When lanthanum nickel hydride (La₂NiH₆) (P2₁/m, monoclinic) is calculated with r²SCAN, the net magnetization is 0.0 μB per atom. When potassium rhodium antimonide (KRh₂Sb₂) (I4/mmm, tetragonal) is calculated with r²SCAN+rVV10, the net magnetization is 0.0 μB per atom.